Calculated properties

[HSE06] rhombohedral Al7As2Sb5 in R3m, -1% uniaxial strain parallel to [11-20]: theoretical band gap = 1.1 eV
[r2SCAN] NbPt in Amm2, +1% uniaxial strain along [001], other dimensions held: DOS within ~0.2 eV of E_F = 0.849 states/eV per atom
[r2SCAN] orthorhombic Hg3STe2 in Cmc21: volume per atom = 32 Å^3/atom
[WC] orthorhombic intermetallic NbW in Cmmm: DOS within ~0.2 eV of E_F = 0.643 states/eV per atom, Fermi-surface average of v_F = 7.341 10⁵ m/s
[SevenNet-0 (machine-learned potential)] rhombohedral BaSbO3 in R-3, (11-20) biaxial strain, ε = -1.5%: energy relative to the unstrained structure = 4.176 meV/atom, average in-plane stress (tensile positive) = -2.858 GPa
[HSE06] monoclinic Ta2V2CN3 in Pm (remark: doubtful: it includes the strain energy of another functional's geometry): E_f = -1.0 eV atom⁻¹
[PBEsol] rhombohedral Th2N2ClF in R3m: static relative permittivity = 15
[r2SCAN] In2Ga2AlN5 in R3m: lowest optical phonon frequency at Γ (imaginary shown as negative) = 59.42 cm^-1